Simulation summary

formula  symmetry  case  theory  remark  result  measured
ordered In0.5Al0.5N  P-6m2, no. 187  at the lattice parameters of ScAlN2  DFT (LDA)  -  theoretical electronic band gap 1.0 eV  In0.5Al0.5N (alloy, wurtzite, P63mc): optical gap = 2.56 eV (film, sputtered on sapphire, degenerate n-type 10^20-10^21 cm-3, Burstein-Moss shifted)
Ge6SiC5  Cm, no. 8  -  DFT-PBEsol  -  average DOS within approximately ±0.4 eV of the Fermi level 0.207 states/eV per atom  -
Al2Ga2P2AsSb  Cm, no. 8  -  GW (G0W0 from PBE)  -  theoretical direct band gap 1.341 eV  -
ScGaO3  R3c, no. 161  -  PET-OMAD-S (machine-learned potential)  without LO-TO splitting  highest phonon wavenumber at q = 0 (without LO–TO splitting) 636 cm⁻¹  -
NiAl3  Cmmm  -  DFT-PBE  -  volume 14 Å^3/atom  -
lanthanum copper oxysulfide (LaCuOS)  P4/nmm, no. 129  (110) biaxial strain, ε = +1.5%  PBE+U  -  harmonic average of the effective mass of holes over crystal directions 0.778 m_e; strain-induced change in total energy 4.861 meV per atom  -
monoclinic zirconia  -  +2.25% equibiaxial strain in (001), other strain components zero  DFT-PBE  -  average nearest-neighbour interatomic distance 2.107 Å; minimum first-shell distance around O 2.077 Å; distance from O to its farthest first-shell neighbor 2.390 Å  -
PtNiAl3  P3m1  at 4 GPa  WC  -  average DOS within approximately ±0.2 eV of the Fermi level 0.206 states/eV per atom  -
CsBa2AsCl2  P-6m2  +2.25% uniaxial strain along [11-20]  DFT-PBE  without LO-TO splitting  highest phonon wavenumber at q = 0 (without LO–TO splitting) 158 cm⁻¹  -
VPdGe  P4/nmm  -  DFT-r2SCAN  -  lattice constant a 3.670 Å; c lattice constant 6.618 Å; D_calc 8.570 g/cm^3; average nearest-neighbour interatomic distance 2.585 Å  -
TaVS5  Pmm2, no. 25  shear strain of +1.5% between the [100] and [010] directions  PBE+D3(BJ)  -  average DOS within approximately ±0.2 eV of the Fermi level 0.269 states/eV per atom; strain-induced change in total energy 0.325 meV per atom; τ_shear 0.292 GPa  -
ordered Sn0.25Ge0.125Si0.625  Cm, no. 8  under uniaxial strain of -1% in the [100] direction  GFN1-xTB (tight binding)  -  strain-induced change in total energy 0.619 meV per atom; applied uniaxial stress (σ > 0 for tension) -0.797 GPa  -
Bi2Te2Se  -  sheet, biaxially strained in plane by +1.6%  PBE0@PBE  -  theoretical electronic band gap 1.8 eV  -
MoSeTe  -  sheet, biaxially strained in plane by +2.4%  Stillinger-Weber (force field)  without LO-TO splitting  highest phonon wavenumber at q = 0 (without LO–TO splitting) 379 cm⁻¹  -
LuOs2Si2  I4/mmm, no. 139  -  DFT-PBE  -  ρλ product along [001] 9.552 10⁻¹⁶ Ω m²  -
B2NSb  P-3m1, no. 164  -  rev-vdW-DF2  -  average DOS within approximately ±0.2 eV of the Fermi level 0.288 states/eV per atom  -